DFT results

Task: estimate the G0W0 from r2SCAN + r2SCAN relaxation energies result for Zr_Y in trigonal yttrium oxyfluoride (remark: less sure for a partly filled d or f shell; the host's gap may be too narrow; not converged with the cell's size; not checked against measurements).
Answer: (+/0) CTL above the VBM 6.25 eV

Task: estimate the DFT (r2SCAN) result for a twin boundary on the (21-32) plane of WC-type TaN.
Answer: smallest distance between two N atoms 2.65 angstrom, min. N-Ta interatomic distance, d_min 1.99 angstrom and smallest distance between two Ta atoms 2.76 angstrom